DFT results

rhombohedral Au1 Ba2 N1 (R-3m), (11-20)-oriented surface, film 10.0 angstroms in thickness; HSE12s+SOC; calculated band gap: 0.94 eV
hexagonal GeSb4Te7 (P-3m1); Hartree-Fock; calculated widest gap near the Fermi level: 4.354 eV; calculated gap between filled and empty levels: 4.354 eV [experimental value: GeSb4Te7 (amorphous): optical gap 0.5 eV (film, optical transmission)]
hexagonal Al3 Cr1 La2 (P6_3/mmc); DFT-PBEsol (remark: without LO-TO splitting); highest zone-center phonon frequency: 313 cm⁻¹
monoclinic Mo3 S3 Se1 Te2 (Cm), isolated sheet, 2 monolayers; HSE06+D3; cleavage energy: 0.41 J/m²